First-principles data

Compound & Space group & Case & Functional & Strain-induced change in total energy [meV/atom] & Longitudinal stress in uniaxial tension (+) or compression (−) [GPa] \\
\hline
SiGe3N4O2 & P1 & -0.8% uniaxial strain along [010] & GGA-PBE & 0.425 & -1.207 \\